First-principles data

Within DFT-PBEsol, FrUTaO6 in P21 (temperature: 300) is found to have a lattice thermal conductivity along c at 300 K by the Boltzmann equation in PBEsol of 1.10 W/(m K).